Calculated properties

double perovskite Ba2YSbO6 [Fm-3m] by HSE06 hybrid DFT -> electronic permittivity 3.80, refractive index 1.95, birefringence 0.000, reflectance below the gap 0.104, electronic polarisability 17.3 Å³ per formula unit
Au2SnS3 [Cmc21, orthorhombic] by HSE06 hybrid DFT -> electronic permittivity 6.10, refractive index 2.47, birefringence 0.336, reflectance below the gap 0.179, electronic polarisability 22.5 Å³ per formula unit
Ba2Zn(BO3)2 [C2/m, monoclinic] by HSE06 hybrid DFT -> electronic permittivity 3.30, refractive index 1.82, birefringence 0.107, reflectance below the gap 0.084, electronic polarisability 14.4 Å³ per formula unit
BaIn2As2 [P2/m, monoclinic] by r²SCAN and r²SCAN+rVV10 -> electronic permittivity 12.0, ionic permittivity 7.09, refractive index 3.47, birefringence 0.159, reflectance below the gap 0.305, electronic polarisability 27.7 Å³ per formula unit
Ca4MgAl2Si3O14 [P1, triclinic] by HSE06 hybrid DFT -> electronic permittivity 2.70, refractive index 1.64, birefringence 0.005, reflectance below the gap 0.059, electronic polarisability 26.1 Å³ per formula unit [lab value: Ca4MgAl2Si3O14 (phase not stated): refractive index = 1.653 (at 589 nm, in the basal plane)]
BiCuO2 [Immm, orthorhombic] by r2SCAN meta-GGA -> electronic permittivity 6.50, ionic permittivity 17.2, refractive index 2.55, birefringence 0.337, reflectance below the gap 0.191, electronic polarisability 10.2 Å³ per formula unit
Y3AlO6 [R-3, rhombohedral] by r2SCAN meta-GGA -> electronic permittivity 3.67, ionic permittivity 8.47, refractive index 1.92, birefringence 0.013, reflectance below the gap 0.099, electronic polarisability 14.7 Å³ per formula unit
BiO2 [C2/c] by r2SCAN meta-GGA -> electronic permittivity 6.29, ionic permittivity 19.9, refractive index 2.51, birefringence 0.176, reflectance below the gap 0.185, electronic polarisability 6.53 Å³ per formula unit
WMoF6 [R-3, rhombohedral] by r²SCAN+U and HSE06 -> electronic permittivity 2.75, ionic permittivity 2.01, refractive index 1.66, birefringence 0.051, reflectance below the gap 0.061, electronic polarisability 10.0 Å³ per formula unit
TiNbO4 [C2/m] by HSE06 hybrid DFT -> electronic permittivity 5.19, refractive index 2.28, birefringence 0.230, reflectance below the gap 0.152, electronic polarisability 11.0 Å³ per formula unit
CuSc5Se8 [F-43m, cubic] by r2SCAN meta-GGA -> electronic permittivity 8.12, ionic permittivity 7.10, refractive index 2.85, birefringence 0.000, reflectance below the gap 0.231, electronic polarisability 57.2 Å³ per formula unit
Mn(AsF6)2 [I-42d] by HSE06 hybrid DFT -> electronic permittivity 1.91, refractive index 1.38, birefringence 0.016, reflectance below the gap 0.026, electronic polarisability 11.9 Å³ per formula unit
NiNF [P-3m1, trigonal] by r²SCAN+rVV10 and HSE06 -> electronic permittivity 4.51, ionic permittivity 2.32, refractive index 2.12, birefringence 0.386, reflectance below the gap 0.129, electronic polarisability 3.77 Å³ per formula unit
CaScAlSiO6 [C2, monoclinic] by HSE06 hybrid DFT -> electronic permittivity 3.04, refractive index 1.74, birefringence 0.020, reflectance below the gap 0.074, electronic polarisability 11.3 Å³ per formula unit
ZnTaO3F [P-1, triclinic] by r2SCAN meta-GGA -> electronic permittivity 3.63, ionic permittivity 8.97, refractive index 1.91, birefringence 0.143, reflectance below the gap 0.097, electronic polarisability 8.53 Å³ per formula unit
NaEuAsS4 [Ama2, orthorhombic] by HSE06 hybrid DFT -> electronic permittivity 4.96, refractive index 2.23, birefringence 0.032, reflectance below the gap 0.145, electronic polarisability 22.9 Å³ per formula unit
CaCuN [P42/mmc] by r2SCAN meta-GGA -> electronic permittivity 10.5, ionic permittivity 6.32, refractive index 3.23, birefringence 0.715, reflectance below the gap 0.278, electronic polarisability 8.23 Å³ per formula unit
BiFe(BO3)2 [R-3, rhombohedral] by r²SCAN+U and HSE06 -> electronic permittivity 4.44, ionic permittivity 16.5, refractive index 2.11, birefringence 0.085, reflectance below the gap 0.127, electronic polarisability 13.8 Å³ per formula unit
Ag6TaVSe8 [P-4m2, tetragonal] by HSE06 hybrid DFT -> electronic permittivity 5.18, refractive index 2.28, birefringence 0.002, reflectance below the gap 0.152, electronic polarisability 63.6 Å³ per formula unit
SrLaAuSeS2 [Cmcm] by r²SCAN and r²SCAN+rVV10 -> electronic permittivity 6.47, ionic permittivity 10.5, refractive index 2.54, birefringence 0.203, reflectance below the gap 0.190, electronic polarisability 23.6 Å³ per formula unit
Ca2Mg5Si8O22F2 [C2/m, monoclinic] by HSE06 hybrid DFT -> electronic permittivity 2.52, refractive index 1.59, birefringence 0.024, reflectance below the gap 0.051, electronic polarisability 36.1 Å³ per formula unit [lab value: refractive index = 1.593 (fluor-tremolite, monoclinic, at 589 nm, middle principal value)]
cubic BaF2 [Fm-3m] by r2SCAN meta-GGA -> electronic permittivity 2.27, ionic permittivity 5.42, refractive index 1.51, birefringence 0.000, reflectance below the gap 0.041, electronic polarisability 4.22 Å³ per formula unit [lab value: electronic permittivity = 2.17 (fluorite, 298 K), refractive index = 1.45]
Bi3AsSe3 [P21/m, monoclinic] by r²SCAN and r²SCAN+rVV10 -> electronic permittivity 29.8, refractive index 5.46, birefringence 0.720, reflectance below the gap 0.477, electronic polarisability 45.0 Å³ per formula unit, highest polar longitudinal frequency 181 cm-1
YScO3 [P63cm, hexagonal] by HSE06 hybrid DFT -> electronic permittivity 3.72, refractive index 1.93, birefringence 0.047, reflectance below the gap 0.101, electronic polarisability 7.59 Å³ per formula unit